DFT results

## zinc-blende aluminum phosphide in F4̄3m
r²SCAN results
density: 2.34 g/cm³
energy above competing phases: -587 meV/atom
cohesive energy: 4.23 eV/atom
experiment: density = 2.4 g/cm³ (cubic, 300 K), cohesive energy = 198 kcal/mol, or 4.29 eV per atom (zincblende)

## Rh₄H₃ in Fd3̄m
r²SCAN results
density: 10.72 g/cm³
energy above competing phases: 84 meV/atom
cohesive energy: 4.04 eV/atom
states at Fermi level: 0.55 per eV per atom

## scheelite-type ZnCaF₄
r²SCAN results
density: 3.97 g/cm³
energy above competing phases: 13 meV/atom
cohesive energy: 4.58 eV/atom

## cesium aluminum molybdate (CsAlMo₂O₈) in P3̄
r²SCAN results
density: 3.75 g/cm³
cohesive energy: 5.64 eV/atom

## SnGeSe₂ in Pmc2₁
r2SCAN+rVV10 results
density: 5.73 g/cm³
energy above competing phases: 21 meV/atom
cohesive energy: 3.57 eV/atom

## K2NaScF6 in I4/m
r²SCAN results
density: 2.89 g/cm³
energy above competing phases: -31 meV/atom
cohesive energy: 4.79 eV/atom

## NaGeIO6 in P312
r²SCAN results
density: 4.72 g/cm³
energy above competing phases: 11 meV/atom
cohesive energy: 3.71 eV/atom

## thiospinel CuTi2S4 in Fd-3m
r²SCAN results
density: 3.84 g/cm³
energy above competing phases: -35 meV/atom
cohesive energy: 4.94 eV/atom
states at Fermi level: 0.46 per eV per atom

## CdBa₂Br₆ in P6̄2m
r2SCAN+rVV10 results
density: 5.35 g/cm³
cohesive energy: 3.59 eV/atom

## ScLu₃S₂Cl₄ in P3m1
r2SCAN+rVV10 results
density: 5.92 g/cm³
energy above competing phases: 18 meV/atom
cohesive energy: 5.18 eV/atom
states at Fermi level: 0.34 per eV per atom

## NbOCl3·H2O in P21
r²SCAN results
density: 2.44 g/cm³
cohesive energy: 4.20 eV/atom

## In₂Pd₆B in P4/mmm
r²SCAN results
density: 10.61 g/cm³
cohesive energy: 4.42 eV/atom
states at Fermi level: 0.369 per eV per atom

## Al₂₀W₂Th in Fd3̄m
r²SCAN results
density: 4.91 g/cm³
energy above competing phases: 20 meV/atom
cohesive energy: 4.22 eV/atom
states at Fermi level: 0.45 per eV per atom

## WTeO₆ in P312
r²SCAN results
density: 7.51 g/cm³
energy above competing phases: 72 meV/atom
cohesive energy: 4.96 eV/atom

## Tl₂Au₃PdSb₂ in Pm
GGA-PBEsol results
density: 12.48 g/cm³
states at Fermi level: 0.37 per eV per atom

## PtAg₂Br₆ in P312
r2SCAN+rVV10 results
density: 6.17 g/cm³
cohesive energy: 2.73 eV/atom

## KBe₂C₂O₆F in R3
r²SCAN results
density: 2.41 g/cm³
energy above competing phases: 65 meV/atom
cohesive energy: 5.64 eV/atom

## lead bromide iodide (PbIBr) in Pnma
r2SCAN+rVV10 results
density: 7.00 g/cm³
cohesive energy: 2.90 eV/atom

## Cs2Se2O5 in C2/c
r2SCAN+rVV10 results
density: 4.24 g/cm³
energy above competing phases: 50 meV/atom
cohesive energy: 3.72 eV/atom

## K₃TeO₄F in P4̄3m
r²SCAN results
density: 3.00 g/cm³
energy above competing phases: 46 meV/atom
cohesive energy: 3.71 eV/atom

## silver tantalate (AgTaO₃) in Cc
r²SCAN results
density: 7.71 g/cm³
energy above competing phases: 52 meV/atom
cohesive energy: 6.05 eV/atom
experiment: AgTaO3 (perovskite type): density = 9.244 g/cm³ (X-ray cell volume)

## BiTh2N2 in I4/mmm
GGA-PBEsol results
density: 10.32 g/cm³
states at Fermi level: 0.17 per eV per atom
experiment: density = 10.3 g/cm³ (U2N2Sb type, body-centered tetragonal, X-ray density)

## IrDySi₂ in Cmcm
r²SCAN results
density: 9.59 g/cm³
energy above competing phases: 29 meV/atom
states at Fermi level: 0.40 per eV per atom

## MgK₂P in P4/nmm
r2SCAN+rVV10 results
density: 1.58 g/cm³
cohesive energy: 2.35 eV/atom

## beta1-ThK₂F₆
r²SCAN results
density: 4.95 g/cm³
energy above competing phases: -28 meV/atom
cohesive energy: 5.33 eV/atom
experiment: density = 4910 kg/m³ (hexagonal)

## RaB₂C₂ in I4/mcm
r²SCAN results
density: 6.44 g/cm³
energy above competing phases: 48 meV/atom
cohesive energy: 6.00 eV/atom

## In₃TeI in Cmcm
r2SCAN+rVV10 results
density: 5.58 g/cm³
energy above competing phases: 137 meV/atom
cohesive energy: 2.63 eV/atom
states at Fermi level: 0.18 per eV per atom

## Hf2Pd in I4/mmm
r²SCAN results
density: 13.31 g/cm³
energy above competing phases: -46 meV/atom
cohesive energy: 6.12 eV/atom
states at Fermi level: 0.57 per eV per atom

## BaPb2P2 in R-3m
r²SCAN results
density: 6.50 g/cm³
energy above competing phases: 105 meV/atom
cohesive energy: 3.43 eV/atom
states at Fermi level: 0.02 per eV per atom

## Ba3GeTe in Pnma
r²SCAN results
density: 4.78 g/cm³
cohesive energy: 3.60 eV/atom

## vanadium aluminum carbide MAX phase
r²SCAN results
density: 4.95 g/cm³
energy above competing phases: -43 meV/atom
cohesive energy: 5.73 eV/atom
states at Fermi level: 0.59 per eV per atom
experiment: density = 4.87 g/cm³ (MAX phase, single crystal, theoretical density from lattice constants)

## ZrHfSr₂O₆ in P2₁/m
r²SCAN results
density: 6.52 g/cm³
energy above competing phases: 0 meV/atom
cohesive energy: 6.89 eV/atom